First-principles data

r²SCAN run on Cu2Si [Immm], (001) surface, ending in Cu over Si finished: work function φ = 4.31 eV
r2SCAN+rVV10 run on Bi2GaY6(10-10) [P-62m], Y-terminated, with Bi beneath finished: work function φ = 3.30 eV
r²SCAN run on bcc Ba(211), Ba-terminated, with Ba beneath finished: work function φ = 2.31 eV; vs experiment: Ba (Im-3m): work function = 2.51 eV (average of reported values)
r²SCAN run on Cu2Pt3Pd(0001) [P-3m1], Pd-terminated, with Pt beneath finished: work function φ = 5.23 eV
r²SCAN run on Zn5Dy(10-10) [P6/mmm], terminated by half a plane of Zn, with 2 Zn beneath finished: work function φ = 4.39 eV
r²SCAN run on Mg17Sr2(10-11) [P6_3/mmc], Sr-terminated, with 2 Mg beneath finished: work function φ = 3.27 eV
r²SCAN run on FeCo2Si(100) [Fm-3m], terminated by 2 Co, with FeSi beneath finished: work function φ = 4.17 eV
r2SCAN+rVV10 run on YCa3Se4(201) [Cmmm], YCa3Se4-terminated, with YCa3Se4 beneath finished: work function φ = 2.27 eV
r²SCAN run on V2CsOS2(101) [P4/mmm], S-terminated, with CsV beneath finished: work function φ = 3.54 eV
r²SCAN run on Au2Pt3Ba(0001) [P6/mmm], terminated by half a plane of BaAu2, with 3 Pt beneath finished: work function φ = 3.74 eV
r²SCAN run on Au2V3(103) [I4/mmm], V-terminated, with Au beneath finished: work function φ = 4.10 eV
r2SCAN+rVV10 run on MnCuTe4(10-1) [P2/m], Te-terminated, with Mn beneath finished: work function φ = 5.39 eV
r²SCAN run on Ni2Si(10-10) [P-62m], Ni-terminated, with Si, Ni and Ni2Si beneath finished: work function φ = 4.99 eV; vs experiment: Ni2Si (Pnma): work function = 4.9 eV
r²SCAN run on SnScAgS4(011) [Imma], terminated by half a plane of Sn, with Ag beneath finished: work function φ = 5.82 eV
r²SCAN run on Mn2Ge(0001) [P-62m], Mn3Ge-terminated, with Mn3Ge2 beneath finished: work function φ = 3.90 eV
r²SCAN run on Al2CoMn2B2(001) [Cmmm], Al2B2-terminated, with Mn2Co beneath finished: work function φ = 4.59 eV